According to HSE06+D3, perovskite YTiO3 [Pnma] has an effective isotropic shear modulus μ of 82.6 GPa, an effective isotropic Young modulus Y of 218 GPa, an effective isotropic Poisson ratio of 0.321, an elastic tensor component C11 of 331 GPa, an elastic tensor component C12 of 169 GPa and an elastic tensor component C13 of 177 GPa.